Calculated properties

1. cubic calcium metatantalate: r2SCAN with independent particles and G0W0's gap, at 285 nm birefringence at 285 nm (if below the direct band gap) 0.000, sub-direct-gap refractive index n(285 nm) 2.45